Relaxed structures from a DFT study of the aqueous cleavage of the Si-Si bond of SiH(OSiH3)2-SiH3 (a cluster model of silicon's native oxide) by HF with H3O⁺; 3 further explicit waters, its parts already together

They can include metastable forms and fragments. Learned potentials proposed many of the starting structures.

The reactants' complex (1 F, 20 H, 6 O and 4 Si atoms, charge +1, singlet), relaxed in B3LYP-D4 in a continuum of water:
31
pbc="F F F"
Si -0.237 2.353 1.473
O 0.408 0.83 1.22
Si 1.838 0.239 0.636
O 1.785 0.381 -1.024
Si 2.77 1.061 -2.197
Si 2.096 -2.014 1.227
F -2.385 1.265 -1.583
O -1.664 -1.069 1.491
O -3.521 0.479 0.341
O -0.579 -0.465 -2.096
O -1.421 -2.432 -0.833
H -1.548 2.16 2.123
H 0.679 3.118 2.349
H -0.389 3.043 0.173
H 2.937 1.116 1.109
H 3.362 2.305 -1.658
H 3.834 0.097 -2.556
H 1.905 1.34 -3.363
H 3.508 -2.395 0.966
H 1.795 -2.198 2.67
H 1.2 -2.873 0.416
H -0.773 -3.153 -0.789
H -1.786 -1.438 2.38
H -0.897 -0.461 1.546
H -2.891 -0.108 0.847
H -3.741 1.214 0.937
H -2.903 0.931 -0.701
H 0.282 -0.168 -1.7
H -1.262 0.257 -1.923
H -1.498 -2.078 0.089
H -0.906 -1.337 -1.572

The products' complex (1 F, 20 H, 6 O and 4 Si atoms, charge +1, singlet), relaxed in B3LYP-D4 in a continuum of water:
31
pbc="F F F"
Si 1.019 2.582 -1.402
O 1.513 1.165 -0.72
Si 2.218 -0.075 -0.002
O 1.601 -0.276 1.489
Si 1.999 -0.631 3.075
Si -0.688 -3.158 1.232
F 1.808 -1.391 -0.854
O -0.486 -0.963 -2.565
O -2.116 0.275 -1.004
O -2.78 2.519 -2.102
O -1.136 0.759 1.317
H 0.048 3.233 -0.496
H 2.199 3.455 -1.597
H 0.386 2.281 -2.704
H 3.679 -0.001 0.006
H 2.196 -2.09 3.21
H 3.241 0.093 3.425
H 0.867 -0.173 3.906
H 0.715 -3.599 1.043
H -0.766 -2.246 2.399
H -1.547 -4.342 1.481
H -2.349 1.17 -1.436
H -1.161 -2.452 0.019
H 0.303 -1.267 -2.083
H -0.225 0.42 1.417
H -0.894 -1.769 -2.918
H -1.695 0.45 -0.085
H -2.571 3.273 -1.527
H -2.275 2.682 -2.915
H -1.45 -0.221 -1.604
H -1.652 0.296 1.995

An intermediate (1 F, 20 H, 6 O and 4 Si atoms, charge +1, singlet), relaxed in B3LYP-D4 in a continuum of water:
31
pbc="F F F"
Si -1.802 0.142 1.752
O -1.115 0.522 0.312
Si -0.87 -0.125 -1.2
O -0.732 -1.832 -0.598
Si -1.66 -3.121 -1.07
Si 1.271 -0.032 -2.159
F -1.051 1.634 -1.897
O 1.124 -2.245 1.05
O -0.087 3.473 -0.6
O 2.415 -0.123 1.385
O 1.301 2.464 1.309
H -1.934 1.397 2.53
H -3.145 -0.459 1.552
H -0.961 -0.811 2.517
H -2.077 -0.441 -2.003
H -3.087 -2.885 -0.743
H -1.167 -4.31 -0.335
H -1.535 -3.352 -2.531
H 1.981 1.219 -1.776
H 2.147 -1.182 -1.806
H 1.131 -0.022 -3.643
H -0.798 4.017 -0.216
H 2.081 3.025 1.46
H 1.644 -1.339 1.186
H 0.726 -2.488 1.905
H -0.522 2.699 -1.149
H 0.46 3.07 0.176
H 3.177 -0.076 0.786
H 1.959 0.746 1.306
H 0.341 -2.09 0.366
H 0.789 2.526 2.135
